First-principles data

* YTaGe (space group P4/nmm): DFT-PBEsol B0 116 GPa
* tetragonal Ba4Hf3O10 (space group #139), uniaxial strain ε = -1% along [001]: DFT-HSE06 mean lateral strain ε_lat 0.215 %
* monoclinic CrPd2 (space group #11), (001) plane strained biaxially by +2.4%: DFT-PBEsol volume 14 Å³/atom
* monoclinic BiSbSe3 (space group #9): DFT-PBEsol volume 27 Å³/atom
* Mo2RhCo (space group P4/mmm): r2SCAN+SOC mean density of states in a window of roughly ±0.2 eV centred on EF 0.526 states/eV per atom
* orthorhombic VPd2 (space group #71), (010) plane strained biaxially by +2%: PET-MAD-S 1.6 (machine-learned potential) strain-induced change in total energy 5.579 meV/atom, average in-plane normal stress (+ tensile, − compressive) 3.178 GPa
* Hf3NbO8 (space group P-4m2), -1.5% biaxial strain in the (001) plane: DFT-PBEsol volume 10 Å³/atom
* Rh5CuAl6 (space group Cmmm): WC mean density of states in a window of roughly ±0.4 eV centred on EF 0.388 states/eV per atom
* trigonal PbFe2F6 (space group #162): SevenNet-l3i5 (machine-learned potential) (remark: doubtful: it relaxed to a cell whose proportions differ from the given one's by over 8%) volume 16 Å³/atom
* cubic Co2InGe (space group #225): PET-OMat-S (machine-learned potential) formation energy 0.1 eV/atom
* Ca2MnBr6 (space group R-3): DFT (LDA) (remark: doubtful) electron effective mass 3.58 m₀
* Cu (space group Fm-3m), +3% uniaxial strain along [001]: DFT-r2SCAN mean density of states in a window of roughly ±0.2 eV centred on EF 0.284 states/eV per atom, average band velocity magnitude at EF 11.49 10⁵ m/s, strain-induced change in total energy 2.935 meV/atom, σ (uniaxial, tension positive) 2.740 GPa
* TaMo3S5Te3 (space group Pm): DFT (LDA) mean density of states in a window of roughly ±0.4 eV centred on EF 0.366 states/eV per atom
* orthorhombic TaMoB (space group #63): LAK mean density of states in a window of roughly ±0.2 eV centred on EF 0.301 states/eV per atom
* Cr2N (space group Pbcn): DFT (LDA) mean density of states in a window of roughly ±0.4 eV centred on EF 1.114 states/eV per atom
* monoclinic Mg2SnSi2O8 (space group #12): DFT-PBEsol formation energy -2.5 eV/atom
* tetragonal Hf5MoCo4 (space group #123): CHGNet 0.3.0 (machine-learned potential) volume 16 Å³/atom
* monoclinic ordered Zr0.5Ti0.5S2 (space group #10), (100) plane strained biaxially by +3%: MACE-MPA-0+D3(BJ) (machine-learned potential) strain-induced change in total energy 18.77 meV/atom, average in-plane normal stress (+ tensile, − compressive) 4.660 GPa
* tetragonal CoAg2 (space group #139): DFT-PBEsol volume 15 Å³/atom
* HgBe4SSe4 (space group R3m): rMGGAC calculated bandgap energy 1.6 eV
* trigonal PtSn4 (space group #152): optB88-vdW mean density of states in a window of roughly ±0.4 eV centred on EF 0.389 states/eV per atom
* Ba4CuAuAs2 (space group P4/mmm): rSCAN directionally averaged hole effective mass (harmonic mean) 0.206 m₀
* monoclinic C8H4I2O2 (space group #15): DFT (LDA) (remark: doubtful) directionally averaged hole effective mass (harmonic mean) 3.572 m₀
* tetragonal ZrPt5Co2 (space group #139): DFT (LDA) mean density of states in a window of roughly ±0.2 eV centred on EF 1.000 states/eV per atom, spin polarisation near the Fermi level -50.53 %, largest local magnetic moment (spin contribution) 1.820 μ_B
* rock-salt LaN (space group #225), pressure: 3 GPa: DFT-r2SCAN unit cell dimension a 5.267 Å, crystallographic density Dx 6.951 g/cm3, mean NN distance 2.634 Å, shortest N–neighbor distance in the first coordination shell 2.634 Å, first-shell N bond distance (max.) 2.634 Å, change in cell volume -2.151 % [measured: LaN (NaCl type, Fm-3m) at ambient pressure: a = 5.3 Å; LaN (cubic, Fm-3m) at ambient pressure: density 6.85 g/cm³ (theoretical (fully dense) density)]
* triclinic FeCo3Pd (space group #1), P1 ordering: DFT-r2SCAN calculated bandgap energy 0.0 eV
* orthorhombic Ti2RhNiAg2Al2 (space group #42): DFT-r2SCAN mean density of states in a window of roughly ±0.4 eV centred on EF 0.567 states/eV per atom, configurational energy (P-4m2 ordering taken as zero) 59.16 meV/atom
* Zn2SiO4-V, (100) plane strained biaxially by -3.6%: DFT (LDA) calculated minimum direct energy gap 3.021 eV [measured: unstrained Zn2SiO4 (willemite, R-3): band gap 5.4 eV]
* orthorhombic TaPt (space group #51): BEEF-vdW aggregate shear-wave velocity VS 2.311 km s⁻¹, elastic-constant Debye temperature TD 301.7 K
* Pd3Pt3Ge8 (space group P2/m), P2/m order with 0% unlike pairs: DFT-r2SCAN formation energy -0.3 eV/atom
* SrAg2S2 (space group I41/amd), +0.75% uniaxial strain along [100]: DFT-PBEsol directionally averaged hole effective mass (harmonic mean) 0.412 m₀, strain-induced change in total energy 0.198 meV/atom, σ (uniaxial, tension positive) 0.442 GPa
* monoclinic Sr3Ag4Si2 (space group #12): PET-MAD-S 1.6 (machine-learned potential) isotropic shear modulus μ (Hill approximation) 23.77 GPa, E_VRH 61.45 GPa, VRH Poisson's ratio 0.293, isotropic aggregate VP 3.883 km s⁻¹, aggregate shear-wave velocity VS 2.103 km s⁻¹, elastic-constant Debye temperature TD 236.6 K